{"formula": "Sr2LaGaO5", "sg": "Fmmm", "case": "Mg substituting for Ga (Mg_Ga), in the growth that favours it most", "xc": "r²SCAN with HSE06 band edges", "ΔHf (EF = E_VBM + Eg/2) [eV]": -0.04}
{"formula": "CuPt-ordered GaAlAs2", "sg": "R3m", "case": "interstitial Al, in the growth that favours it most", "xc": "r²SCAN with HSE06 band edges", "E_f(q = +2, EF = E_VBM) [eV]": 1.77, "E_f(q = +1, EF = E_VBM) [eV]": 1.68, "E_f(q = 0, EF = E_VBM) [eV]": 3.38, "E_f(q = -1, EF = E_VBM) [eV]": 5.33}
{"formula": "La3Pt8Au", "sg": "R3m", "case": "197Au Mössbauer parameters", "xc": "r²SCAN", "ΔEQ(Au) [mm/s]": -0.40, "principal component of the electric field gradient at the gold site [×10²¹ V/m²]": -3.80, "electric field gradient asymmetry η at the gold nucleus": 0.00}
{"formula": "Ca2ZnO3", "sg": "Cmc21", "case": "Ca on Zn's site, in the growth that favours it most", "xc": "r²SCAN with HSE06 band edges", "E_f(q = 0, EF = E_VBM) [eV]": 0.49}
{"formula": "Ti2CrGa", "sg": "P4/mmm", "xc": "r²SCAN + spin-orbit coupling", "Cr orbital magnetic moment (spin quantization axis along a) [μ_B]": -0.005}
{"formula": "LiMnSnS4", "sg": "Imma", "xc": "r²SCAN + spin-orbit coupling", "m_orb(Mn) for M ∥ c [μ_B]": -0.003, "orbital magnetic moment of manganese with spins along the b axis [μ_B]": 0.005}
{"formula": "K2AuOH", "sg": "P21/m", "xc": "r²SCAN", "principal component of the electric field gradient at the gold site [×10²¹ V/m²]": -5.65, "electric field gradient asymmetry η at the gold nucleus": 0.51, "Au quadrupolar coupling magnitude [MHz]": 74.8, "highest ν_NQR(Au) [MHz]": 39.0}
{"formula": "AuNpN", "sg": "P4/nmm", "case": "197Au Mössbauer spectrum", "xc": "r²SCAN", "ΔEQ(Au) [mm/s]": 1.55, "principal component of the electric field gradient at the gold site [×10²¹ V/m²]": 14.7, "electric field gradient asymmetry η at the gold nucleus": 0.00}
{"formula": "Ca2Mg(PO4)2·2H2O", "sg": "P-1", "case": "vanadium substituting for Mg, in the growth that favours it most", "xc": "r²SCAN with HSE06 band edges", "ΔHf (EF = E_VBM + Eg/2) [eV]": 1.24}
{"formula": "Sr2Zn", "sg": "I4/mmm", "xc": "r²SCAN", "DOS(EF) [per eV per atom]": 0.48, "bare electronic specific heat coefficient γ [mJ/(mol K²)]": 3.39}
{"formula": "Pm-3m CsPbF3(100) on P42/mmc PtS(101)", "xc": "r²SCAN+rVV10 with HSE06 band edges", "remark": "this method missed its lab check", "barrier height for electrons going from PtS to CsPbF3 [eV]": 0.59}
{"formula": "amorphous Ti0.8Al0.2O1.9 in contact with GaN", "xc": "r²SCAN", "remark": "a learned potential made the glass", "dielectric film density [g cm⁻³]": 3.165, "electronic dielectric constant of the gate insulator": 4.156}